Simulation summary

AlAu<sub>6</sub>Sr [R-3m, #166] by r2SCAN meta-GGA -> principal component of the electric field gradient at the strontium site -5.39 ×10²¹ V/m², electric field gradient asymmetry η at the strontium nucleus 0.00, magnitude of C<sub>Q</sub>(Sr) 39.8 MHz, highest nuclear quadrupole resonance frequency of strontium 6.63 MHz, principal component of the electric field gradient at the aluminum site 5.45 ×10²¹ V/m², electric field gradient asymmetry η at the aluminum nucleus 0.00